{"formula": "SiO₂(101) (α-cristobalite, 4.9 single silanols/nm²)", "case": "band of the symmetric Si-O stretch of O bonded to two Si (mixed with the symmetric Si-C stretch of CH3 bonded to Si; motion of the slab's own bonds; one mode per cell) at the reacting site after the step O-H* + SiMe2(NMe2)2 → O-SiMe2(NMe2)* + HNMe2, 1.6 nm² cell", "xc": "r2SCAN+rVV10", "remark": "such values missed their lab check in r2SCAN+rVV10; the product may have lower forms; less sure, as it couples to atoms that were held", "harmonic wavenumber [cm⁻¹]": 725}
{"formula": "bare monoclinic HfO2(-111)", "case": "band of the umbrella of CH3 bonded to N (mixed with the antisymmetric deformation of CH3 bonded to Si; 4 modes per cell) at the reacting site after the step SiMe2(NMe2)2 → SiMe2(NMe2)* + NMe2*, 1.3 nm² cell", "xc": "GGA-PBEsol", "remark": "such values missed their lab check in r2SCAN+rVV10; the product may have lower forms", "intensity-weighted centroid of the harmonic frequencies [cm⁻¹]": 1367}
{"formula": "2H-moly disulfide", "case": "complex formed by a carbon substitutional on sulfur and a nitrogen substitutional on sulfur (C_S–N_S), 2H polytype, at the measured lattice, charge -1, C3v symmetry, local vibrational mode: the 3rd highest of 4, 2-fold degenerate", "xc": "RPBE", "harmonic wavenumber [cm⁻¹]": 627}
{"formula": "hydroxylated α-Al₂O₃(0001) surface with 15.3 bridging OH groups per nm²", "case": "band of the Al-O stretch of OH bonded to two Al (mixed with the Al-O stretch of OH bonded to two Al and Ti; the lower in wavenumber of 2 such; one mode per cell) at the reacting site after the step O-SiMe3* + TiCl4 → O-TiCl3* + SiMe3Cl (earlier: SiMe3(NMe2) binds at O-H and loses NMe2 as HNMe2), 1.4 nm² cell", "xc": "r2SCAN+rVV10", "remark": "such values missed their lab check in r2SCAN+rVV10; the product may have lower forms; less sure, as it couples to atoms that were held", "harmonic wavenumber [cm⁻¹]": 635}
{"formula": "a-InGaZnO₄ (6.9 OH/nm²)", "case": "band of the bend of OH bonded to Ga and In (one mode per cell) at the reacting site after the step O-H* + O-SiH2(NHtBu)* → (O)2SiH2* + tBuNH2 (earlier: SiH2(NHtBu)2 binds at O-H and loses NHtBu as tBuNH2), 1.2 nm² cell", "xc": "rev-vdW-DF2", "remark": "such values missed their lab check in r2SCAN+rVV10; one small patch, and a learned potential made the glass; the product may have lower forms", "harmonic wavenumber [cm⁻¹]": 927}
{"formula": "pristine Mo(110) slab", "case": "band of the bend of CH bonded to two C and Mo (mixed with the bend of CH bonded to two C and two Mo; the 2nd highest in wavenumber of 6 such; one mode per cell) at the reacting site after the step aniline → NHPh* + H* (aniline dissociates at a bond to H), 1.1 nm² cell", "xc": "GGA-PBEsol", "remark": "such values missed their lab check in r2SCAN+rVV10; the product may have lower forms", "harmonic wavenumber [cm⁻¹]": 1201}
{"formula": "(111) face of silicon with one OH grafted onto each outermost silicon atom", "case": "band of the rock of CH3 bonded to Si (the highest in wavenumber of 3 such; 3 modes per cell) at the reacting site after the step O-H* + SiMe3(NMe2) → O-SiMe3* + HNMe2, 1.2 nm² cell", "xc": "rev-vdW-DF2", "remark": "an idealized termination; the product may have lower forms", "intensity-weighted centroid of the harmonic frequencies [cm⁻¹]": 841}
{"formula": "diamond-cubic germanium", "case": "complex formed by a carbon substitutional and a gallium substitutional (C_Ge–Ga_Ge), at the measured lattice, charge -1, C3v symmetry, local vibrational mode: the highest of 2, 2-fold degenerate", "xc": "RPBE", "vibrational wavenumber in the harmonic approximation using a cell with 64 sites and a single k point [cm⁻¹]": 537}
{"formula": "bare (110) facet of InP", "case": "band of the Mo-P stretch of P bonded to three In and Mo (mixed with the motion of the slab's own bonds; one mode per cell) at the reacting site after the step MoO2Cl2 → MoO2Cl* + Cl*, 1.5 nm² cell", "xc": "r2SCAN+rVV10", "remark": "the product may have lower forms", "harmonic wavenumber [cm⁻¹]": 402}
{"formula": "zirconium(IV) silicate", "sg": "I4₁/amd, no. 141", "case": "complex formed by an aluminum substitutional on silicon and a hydrogen interstitial defect (Al_Si–Hᵢ), charge 0, C1 symmetry, local vibrational mode: the 2nd highest of 4, a bend or wag of H across its bond to O", "xc": "RPBE at r2SCAN's lattice", "remark": "may lie within the host's longitudinal optical band", "harmonic wavenumber [cm⁻¹]": 1129}
{"formula": "wurtzite ZnO", "sg": "P63mc", "case": "Al on Zn's site next to Cu on Zn's site, charge +1, Cs symmetry, local vibrational mode: the 2nd highest of 7", "xc": "RPBE at r2SCAN's lattice", "remark": "its lab check passed, but had no case like this", "harmonic wavenumber [cm⁻¹]": 692}
{"formula": "wurtzite GaN", "sg": "P63mc", "case": "Li on Ga's site next to Mn on Ga's site, charge -2, Cs symmetry, local vibrational mode: the 2nd highest of 8, in a phonon gap", "xc": "PBEsol at r2SCAN's lattice", "remark": "its lab check passed, but had no case like this", "harmonic wavenumber [cm⁻¹]": 511}
{"formula": "(0001) face of beta-Si₃N₄ carrying 6.0 NH₂ sites and 6.0 NH sites per nm²", "case": "band of the wag of NH2 bonded to Hf (mixed with the torsion of NH2 bonded to Hf; the higher in wavenumber of 2 such; one mode per cell) at the reacting site after the step N-Hf(NH2)(NMe2)2* + NH3 → N-Hf(NH2)2(NMe2)* + HNMe2 (earlier: Hf(NMe2)4 binds at N-H and loses NMe2 as HNMe2, then NH3 replaces the grafted group's NMe2 with NH2, releasing HNMe2), 1.5 nm² cell", "xc": "r2SCAN+rVV10", "remark": "such values missed their lab check in r2SCAN+rVV10; the product may have lower forms", "harmonic wavenumber [cm⁻¹]": 414, "ω_harm (D in place of H) [cm⁻¹]": 330}
{"formula": "pristine Ru(0001) slab", "case": "band of the symmetric Ru-C stretch of CH2 bonded to C and three Ru (mixed with the skeletal bend at Ru bonded to C and 9 Ru; one mode per cell) at the reacting site before the step ZnEt* → Zn* + Et* (earlier: ZnEt2 dissociates at its bond to Et), 1.0 nm² cell", "xc": "r2SCAN+rVV10", "remark": "such values missed their lab check in r2SCAN+rVV10", "harmonic wavenumber [cm⁻¹]": 363, "ω_harm (D in place of H) [cm⁻¹]": 341}
{"formula": "4H-carborundum", "case": "complex formed by a magnesium substitutional on silicon and a carbon self-interstitial (Mg_Si–Cᵢ), 4H polytype, charge +1, Cs symmetry, local vibrational mode: the 8th highest of 8, in a phonon gap", "xc": "r²SCAN", "remark": "its lab check passed, but had no case like this", "harmonic wavenumber [cm⁻¹]": 643}
{"formula": "bare (101̄0) facet of AlN", "case": "band of the C-H stretch of CH3 bonded to N (the 3rd highest in wavenumber of 6 such; one mode per cell) at the reacting site after the step Hf(NMe2)4 → Hf(NMe2)3* + NMe2*, 0.9 nm² cell", "xc": "rev-vdW-DF2", "remark": "the product may have lower forms", "harmonic wavenumber [cm⁻¹]": 3009}